Computed values

Calculations on GaMe3 adsorbed on GaN(0001), with H on three in four of the top Ga atoms (coverage 0.95 per nm², intact) with HSE06-D3//r²SCAN+rVV10 (remark: not checked against measurements; the slab has an unscreened polarization field; at best metastable, as a reacted form is lower in r2SCAN+rVV10; a bond of the surface opens) yield an E$_{ads}$ (negative for stable adsorption) of -1.33 eV.